Computed values

Formula, Symmetry, Case, Theory, Remark, Result, observed
CdP₂, "I4₁22, no. 98", -, r2SCAN+rVV10, -, density 4.38 g/cm^3; decomposition energy (negative if stable) 10 meV atom⁻¹; E_coh per atom 2.97 eV/atom, "CdP2 (α, Pna21): density 4.19 g/cm³ (single crystal, directly measured density)"
MgIn4Se7, C2, -, HSEsol, -, computed minimum vertical gap between the valence and conduction bands 1.70 eV; computed E_g^SOC 1.64 eV; density 5.10 g/cm^3; decomposition energy (negative if stable) 9 meV atom⁻¹, -
Li7Cu3AlGe4, P-43m, -, r2SCAN+rVV10, -, net magnetization 0.00 Bohr magnetons per atom, -
Cu₂O₃, "R3̄c, no. 167", -, Boltzmann equation in r2SCAN+U, without scattering by spins, "r2SCAN+U Boltzmann-transport phonon thermal conductivity anisotropy factor (highest/lowest direction) at T = 300 K 1.15; lowest directional κ_L at 300 K (r2SCAN+U, phonon BTE) 30.66 W m⁻¹ K⁻¹; average lattice thermal conductivity at 300 K (r2SCAN+U) 32.2 W m⁻¹ K⁻¹", -
NbIn4S2, P-3m1, "wavelength: 633, thickness: 10", "r2SCAN+rVV10, from the optical spectrum", -, free-carrier plasma frequency ω_p 5.37 eV, -
CaLa₂Se₄, "I4̄2d, no. 122", -, "HSEsol, of the electrons alone, at long wavelengths", -, birefringence 0.015; index of refraction 2.758, -
Ta2NbB3O12, I41/amd, -, DFT (r2SCAN), -, net magnetization 0.00 Bohr magnetons per atom, -
ScIr3B, Pm-3m, (110) surface, r2SCAN+rVV10, -, surface formation energy 2.68 J/m², -
ScHfNb₄ (0001), "P3̄m1, no. 164", -, DFT (PBEsol), -, surface formation energy 1.94 J/m², -
Bi4Se3S3, Pmc21, -, r2SCAN+rVV10, -, density 7.30 g/cm^3; decomposition energy (negative if stable) 11 meV atom⁻¹; E_coh per atom 3.19 eV/atom, -
FeRh₁₅O₂₄, "Pc, no. 7", -, r2SCAN+U, -, cell volume per atom 10.1 A^3/atom, -
CsFeO₄, "Pnma, no. 62", -, r2SCAN+U, -, density 3.70 g/cm^3; decomposition energy (negative if stable) 351 meV atom⁻¹, -